Computed values

Co3RhO8 (R-3m) by DFT-r2SCAN (remark: doubtful: it includes the strain energy of another functional's geometry) => energy of formation -0.91 eV/atom
CsCl-type rhodium aluminide, -2% [110] uniaxial strain by r2SCAN+D3(BJ) => volume 12.9 Å³/atom
wurtzite CdS (P63mc), +0.5% uniaxial strain along [1-100] by DFT-HSE06 => calculated smallest direct gap 1.975 eV; vs observed: unstrained CdS (P63mc): band gap = 2.4 eV (bulk)
tetragonal NbTaAu2Ag4Se8 (No. 115) by PBEsol+DMFT => largest lasting moment of a d shell in the paramagnet 0.032 μB, largest instantaneous moment of a d shell 1.688 μB
Nb3Ni (Pm-3n) by DFT-PBEsol (remark: without LO-TO splitting) => top optical phonon 276 cm-1
hexagonal zinc selenide, biaxially strained by +2% in the (11-20) plane by PET-OMat-S (machine-learned potential) => energy relative to the unstrained cell 6.109 meV/atom, mean in-plane stress, positive in tension 2.069 GPa
LiVI3 (P63/mmc) by DFT-r2SCAN (remark: not the ground state) => net moment 0.60 μB/atom
orthorhombic Ag2GeS2Te (No. 36) by HISS => lowest optical phonon at the zone centre (negative if imaginary) 32.22 cm⁻¹
rhombohedral PbPd5 (No. 155) by DFT-PBEsol => density of states within about 0.2 eV of the Fermi level 0.710 states/eV per atom
hexagonal GaInO3 (No. 194), sheared by +1.5% between the [0001] and [11-20] axes by optB88-vdW => calculated smallest direct gap 1.837 eV; vs observed: unstrained GaInO3 (β-Ga2O3 type, C2/m): band gap = 3.3 eV (approximate)
Rh3Au (Pm-3m) by DFT-r2SCAN => density of states within about 0.4 eV of the Fermi level 1.313 states/eV per atom, spin polarisation near the Fermi level -27.59 %, largest spin moment on one atom 0.727 μB, energy of mixing from Au and Rh in the Fm-3m structure 176.9 meV/atom
rhombohedral In7N3Sb4 (No. 146), pressurized to 4 GPa by DFT-r2SCAN (remark: without LO-TO splitting) => top optical phonon 521 cm-1